Calculated properties

According to r2SCAN, Na2CuRhO4 [P2/m] has a magnetisation of 0.28 T and a spin polarisation at Fermi level of -100 %.

At the r2SCAN+rVV10 level, starkeyite (MgSO4·4H2O) shows an energy above hull of 1 meV/atom, a cohesive energy of 4.03 eV/atom and a density of 2.10 g/cm³. Experiment gives it a density of 2.0071 g/cm³ (leonhardtite, X-ray density).

At the r2SCAN level, Ba5(BO3)3F [Pnma] shows a bulk over shear modulus of 2.38, a longitudinal sound speed of 4.20 km/s, a transverse sound speed of 2.18 km/s, a mean sound speed of 2.44 km/s, a Debye temperature of 287 K and a minimum lattice thermal conductivity of 0.74 W/(m K).

At the r2SCAN+rVV10 level, Ba3Sr2LaTe6 [C2/m] shows a bulk modulus of 38 GPa.

At the r2SCAN level, Cu2Au4Ge [Cmmm] shows a colour CIELAB (L*) of 85, a colour CIELAB (a*) of 1, a colour CIELAB (b*) of 9 and a colour CIELAB (C*) of 9.

According to r2SCAN, WCo2Ni6 [C2/m] has a nearest neighbours (Co–Co) of 2.43 Å, a nearest neighbours (Co–Ni) of 2.46 Å, a nearest neighbours (Ni–Ni) of 2.46 Å and a nearest neighbours (W–Ni) of 2.51 Å.

At the r2SCAN+U level, Fe2(PO4)3 [R-3c] shows a states at the Fermi level of 0.17 per eV per atom.

According to r2SCAN, Y4SbPS2 [P2/m] has a volume of 24 Å³ per atom.